HISS predicts that the BaRh2Sn(10-10) surface in P63/mmc (11.8 Å film) (remark: doubtful: it includes the strain energy of another functional's geometry) has an E_surf of 1.22 J m⁻². PBEsol predicts that AlB2BiO6 in C2 has a static relative permittivity of 6.8. SG4 gives the γ-tellurium dioxide(100) surface (10.7 Å film) (remark: doubtful: it includes the strain energy of another functional's geometry) an E_surf of 0.51 J m⁻². HSE06 gives the AlMoRu(110) surface in I4mm (6.2 Å film) a workfunction of 4.50 eV.